Simulation summary

## monoclinic HfO2 (P21/c), C on O's site next to Zr on Hf's site, charge +3, spin 1/2, on the O site with 3 Hf at a mean 2.08 Å, about C1 symmetry, nucleus: Hf with 7 O at 2.07 to 2.20 Å, 2.91 Å from the atom with the most spin
PBEsol on HSE06 geometries results
remark: the isotropic part lacks core polarization
isotropic component of the ¹⁷⁷Hf hyperfine tensor: 16.4 MHz
axial part (A∥ − A_iso)/2 of the ¹⁷⁷Hf hyperfine tensor: 2.04 MHz